DFT results

Calculations on a surface Hf atom (bonded to 5 F and O, and to O of the adsorbate; 1.8 Å below the adsorbate-free surface's top heavy atom) beside intact adsorbed H2O2 on a-HfO$_{2}$ (6.7 F/nm²) (surface coverage 0.84 nm⁻²) with HSE06 ΔSCF on r²SCAN+rVV10 geometries (remark: its lab check passed, but had no case like this; one small patch, and a learned potential made the glass; the surface is metastable, as it has a lower form; its calibration, in a metal, may not carry over; a bond of the surface opens; less sure for a transition metal in a compound) yield a Hf 4f7/2 BE (vs. E$_{vac}$ of the adsorbate-free surface, one-point calibration to experiment) of 23.41 eV.